IPPbSr [Pmm2, No. 25] by PET-MAD-S 1.6+D3(BJ) (machine-learned potential) => volume 43.9 Å³/atom
FeSiY [P4/nmm, No. 129] by RPBE => density of states within about 0.2 eV of the Fermi level 0.899 states/eV per atom
Mg4ZrN4 [P-43m] by r2SCAN+rVV10 => volume 13.1 Å³/atom
Cl4MoSn [P2/m, No. 10] by rev-vdW-DF2 => net moment 0.37 μB/atom
ordered MoS1.5Se0.5, atomically thin sheet, under an in-plane biaxial strain of +0.5% by MS2 (remark: doubtful) => ionization energy 5.72 eV
C2Co3Fe3Zn2 [P4mm, No. 99], (001) biaxial strain, ε = -2% by DFT (PBEsol) => net moment 0.51 μB/atom
ordered Zr0.5Ti0.5Si2 [Amm2, No. 38] by DFT (PBE) => density of states within about 0.2 eV of the Fermi level 0.230 states/eV per atom
ordered In0.75Ga0.25Te [Pm, No. 6] by r2SCAN+D3(BJ) => density 5.571 g/cm³, mean distance to the nearest neighbour 2.726 Å, lattice constant a 7.375 Å, lattice constant b 4.253 Å, lattice constant c 9.123 Å, β of the conventional cell 105.6 °
Co2Fe5NiPt2 [P4/mmm, No. 123], +2% [110] uniaxial strain by SevenNet-l3i5 (machine-learned potential) (remark: doubtful: it relaxed to a cell whose proportions differ from the given one's by over 8%) => volume 12.5 Å³/atom
HfO4S, atomically thin sheet by HSE06@PBE (remark: doubtful: the step to a band edge, which was taken from another method's bands, may not hold here) => calculated smallest direct gap 0.728 eV
CdO3Zr [R3c, No. 161], -3% [1-100] uniaxial strain by DFT (PBEsol) => volume 12.8 Å³/atom
ordered Hf0.4Zr0.2Ti0.4N [R3m, No. 160], +1.5% (0001) biaxial strain, out-of-plane dimension fixed by DFT-LDA => calculated band gap 0.00 eV
Al2B2N3P [P3m1] by PET-OMat-S (machine-learned potential) => volume 10.0 Å³/atom
ordered Ga0.2Al0.8Sb [Imm2, No. 44], (100) biaxial strain, ε = -0.75% by DFT (PBEsol) (remark: without LO-TO splitting) => top optical phonon 321 cm-1
CoFe3NiPt [P4mm, No. 99] by DFT (PBEsol) => net moment 1.79 μB/atom
HgPd5 [P3m1, No. 156], (11-20) biaxial strain, ε = -1% by SevenNet-0 (machine-learned potential) => volume 16.4 Å³/atom